Within DFT (PBEsol), TiCdSO6 (P-31c) is found to have a me* of 1.01 m_0.
Within r2SCAN meta-GGA, BaPbSn2O6 (Amm2) (+1% biaxial strain in the (001) plane) is found to have a me* of 0.30 m_0.
TlZnN3O6 (R3) was studied in DFT (PBEsol), where its me* equals 3.27 m_0.
Au2Ba4AsP (P2/m) was studied in TASK (remark: doubtful), where its me* equals 0.37 m_0.
Within HISS, CO2-III (at 2 GPa) is found to have a me* of 0.73 m_0.
orthorhombic Sb2Se3 (Pnma) was studied in r²SCAN+D3(BJ), where its me* equals 0.37 m_0. As measured, it has an electron mass of 2.2 m_e.
Within r²SCAN+D3(BJ), C14H12O8S4 (P-1) (-2% biaxial strain in the (001) plane) (remark: doubtful) is found to have a me* of 3.49 m_0.
Within DFT (PBEsol), ZnCu2SiS2Se2 (Fmm2) (at 4 GPa) is found to have a me* of 0.16 m_0.
VSc2AsO8 (I-4) (+2% uniaxial strain along [001], other dimensions held) was studied in DFT-LDA, where its me* equals 3.08 m_0.
PdS5 (C2/m) was studied in TM, where its me* equals 0.32 m_0.
Within GLLB-SC, HfO2 (Pbcn) is found to have a me* of 1.08 m_0.
Within DFT (PBEsol), SrCaPBr (R3m) is found to have a me* of 0.44 m_0.